Computed values

Task: estimate the harmonic transition-state theory on RPBE//rev-vdW-DF2 result for the reaction N2H4* → 2 NH2* on Mo(110) precovered with 1.1 PhEt per nm² (1.75 nm² cell, PhEt: ethylbenzene) (remark: any barrier to entering the layer is left out).
Answer: log10 of the reaction probability per collision from the gas (300 °C, if the layer doesn't block it) -0.4